First-principles data

| Compound | Symmetry | System | Method | Remark | Result | experiment |
|---|---|---|---|---|---|---|
| Co3Pt2Ni3 | P-4m2 | +0.8% biaxial strain in the (001) plane | rSCAN | - | mean density of states in a window of roughly ±0.2 eV centred on EF 0.746 states/eV per atom; spin polarization P close to the Fermi level -60.47 %; highest spin moment of any atom 2.108 μ_B; ΔE vs. the undeformed cell 1.065 meV/atom; half-trace of the in-plane stress tensor (compression negative) 1.981 GPa | - |
| LaRhAs | I41md | +3% uniaxial strain along [110] | PW91 | - | mean density of states in a window of roughly ±0.2 eV centred on EF 0.584 states/eV per atom | - |
| LiPd | P-6m2 | - | WC+SOC | - | mean density of states in a window of roughly ±0.2 eV centred on EF 0.322 states/eV per atom; average Fermi velocity 7.457 10⁵ m/s | - |
| Fe4N | P-43m, #215 | - | AM05 | - | mean density of states in a window of roughly ±0.2 eV centred on EF 1.300 states/eV per atom; spin polarization P close to the Fermi level -42.77 %; highest spin moment of any atom 2.160 μ_B | Fe4N (perovskite type, Pm-3m): ordered moment = 2 μB (for Fe, Fe(f) site) |
| NbNi2Ga | P4/mmm, #123 | - | PW91 | - | mean density of states in a window of roughly ±0.2 eV centred on EF 0.680 states/eV per atom; average Fermi velocity 4.491 10⁵ m/s | - |
| V2O5 | I4/mmm, #139 | - | MS2 | - | mean density of states in a window of roughly ±0.2 eV centred on EF 0.259 states/eV per atom | - |
| Zr3NbN4 | Cmmm, #65 | +3.38% shear strain between [001] and [010] | WC | - | mean density of states in a window of roughly ±0.2 eV centred on EF 0.377 states/eV per atom | - |
| HfZrTiN3 | Imm2, #44 | +1.6% uniaxial strain along [100] | r2SCAN+rVV10 | - | mean density of states in a window of roughly ±0.2 eV centred on EF 0.385 states/eV per atom | - |
| Mo3Se4 | - | nanosheet | PBEsol | - | mean density of states in a window of roughly ±0.2 eV centred on EF 0.562 states/eV per atom | - |
| Pb5C3Ge2 | P3m1, #156 | - | r²SCAN | - | mean density of states in a window of roughly ±0.2 eV centred on EF 0.259 states/eV per atom | - |
| Sr2TiNbO6 | P4/mmm | - | r²SCAN | - | mean density of states in a window of roughly ±0.2 eV centred on EF 0.197 states/eV per atom | - |
| Sn5Si3 | P1, #1 | -0.8% biaxial strain in the (001) plane | LDA | - | mean density of states in a window of roughly ±0.2 eV centred on EF 0.204 states/eV per atom; ΔE vs. the undeformed cell 1.115 meV/atom; half-trace of the in-plane stress tensor (compression negative) -0.845 GPa | - |
| ZrTi3Si3Ge | Pm, #6 | -1.5% biaxial strain in the (010) plane | PW91 | - | mean density of states in a window of roughly ±0.2 eV centred on EF 0.278 states/eV per atom | - |
| W2MoSi6 | Fmmm, #69 | +0.8% uniaxial strain along [010] | PBE | doubtful | mean density of states in a window of roughly ±0.2 eV centred on EF 0.093 states/eV per atom | - |
| BaCa3 | Fm-3m | on the lattice of BaSr3 | PBEsol | doubtful | mean density of states in a window of roughly ±0.2 eV centred on EF 1.734 states/eV per atom; average Fermi velocity 2.517 10⁵ m/s | - |
| Pt2PdNiSi4 | Pm, #6 | at 12 GPa | AM05 | - | mean density of states in a window of roughly ±0.2 eV centred on EF 0.259 states/eV per atom | - |